DFT results

| compound | theory | μ_spin(Hf) [Bohr magnetons] | μ_spin(Co) [Bohr magnetons] |
|---|---|---|---|
| cubic Laves phase Co2Hf | PBE+D3 | 0.09 | 0.58 |